{"formula": "ordered Hf0.25Zr0.75AuAl", "sg": "Imm2", "xc": "MACE-MPA-0 (machine-learned potential)", "remark": "doubtful: the cell and its end members may not have kept one structure", "energy of mixing from ZrAuAl and HfAuAl in the P-6m2 structure [meV/atom]": -1.890}